interstitial H near the interface of pseudomorphic Ge on Si(001), 5.8 Å deep in the Ge from interface 1, bonds to 2 Ge at charge +1 vs. 1 Ge at charge -1 | DFT-HSE06 (remark: one site in one model; a metastable level; a charge may be bound only by the small cell; this method missed its lab check) | transition level above valence band of Ge (+1/0): 0.24 eV | transition level below conduction band of Ge (+1/0): 0.20 eV | transition level above valence band of Si (+1/0): 1.20 eV | transition level below conduction band of Si (+1/0): -0.08 eV
amorphous gallium zinc oxide with an atomic Ga:Zn ratio of 5:1, O atom (neighbours Ga at 1.91 Å (which has 5 O), Zn at 1.92 Å (5 O), Ga at 2.07 Å (5 O), Zn at 2.13 Å (5 O); 3.68 Å from the defect) at an O vacancy (charge 0; the missing O was bonded to 3 Ga; nearest metals Ga at 1.6 Å, Ga at 1.7 Å, Ga at 2.1 Å, Zn at 2.8 Å and Ga at 3.0 Å), spectral broadening 1 eV, measured ZnO peak used as the energy calibration standard | r2SCAN with a full core hole (remark: such values missed their lab check; a learned potential made the glass) | onset of the O K-edge absorption (where the cross-section reaches 0.25 Mb): 531.96 eV | centroid of the O K-edge absorption (over 528 to 548 eV): 539.08 eV | peak energy of the O K-edge absorption (1st of 2 peaks): 533.4 eV | peak energy of the O K-edge absorption (2nd of 2 peaks): 540.3 eV
amorphous indium gallium oxide (1:5 In:Ga) with one O replaced by N, mean of the values at the individual sites | HSE06 (relaxed in HSE06) (remark: a learned potential made the glass; not checked against measurements, and a related check on crystals missed) | effective correlation energy U: 0.14 eV
Hf(NH)I3(ads) → HfI3(ads) + NH(ads) on mixed-terminated (Hf/N) HfN(100) | r2SCAN+rVV10//rev-vdW-DF2 (remark: the same calculation in rev-vdW-DF2 missed its lab check; no saddle was found on the path) | energy of the proposed path's top above the adsorbed reactant: 2.45 eV
ZrSi2 (Cmcm), vacancy-assisted beryllium migration, on Si's site, paired with a Si vacancy, axes c < a < b | DFT-r2SCAN (remark: not checked against measurements; activation energies built on it missed their lab check) | migration barrier (along [001]): 1.35 eV | upper bound on the migration barrier (in all three dimensions): 1.70 eV | top of the highest hop in which the guest moves (above the lowest guest-vacancy pair): 1.35 eV
clean α-quartz SiO2(0001), reconstructed with Si–O–Si bridges, surface Si atom (bonded to 4 O, and to O of the adsorbate; 0.3 Å below the adsorbate-free surface's top heavy atom) beside intact adsorbed AlMe2(OiPr), surface coverage 0.70 nm⁻² | r2SCAN+rVV10 | shortest bond length Si-O: 1.63 Å | longest bond length Si-O: 1.72 Å | bond length Si-O (to the adsorbate): 1.87 Å
β-Si3N4 (0001) slab, Si-H coverage 6.0 nm⁻² and NH coverage 6.0 nm⁻², etch step (*N)2(*NH)SiH + HF(g) + NH3(g) → (*N)2SiHF···*NH2 + NH3(g) (HF adding across the Si-N back bond (to *NH), with NH3 as the proton's relay), lateral cell size: 1.50 nm² | r2SCAN+rVV10 | calculated gap of the thin slab with its surface states (before the step): 4.52 eV | calculated gap of the thin slab with its surface states (at the transition state): 4.44 eV | calculated gap of the thin slab with its surface states (after the step, with any gaseous product gone): 4.56 eV
amorphous indium gallium oxide with an atomic In:Ga ratio of 2:1, O atom (bonded to 4 In at 2.07 to 2.28 Å), quenched structure 8, no defects | DFT-r2SCAN (remark: such values missed their lab check; a learned potential made the glass) | quadrupole coupling C_Q of ¹⁷O: 1.52 MHz | field-gradient asymmetry η: 0.75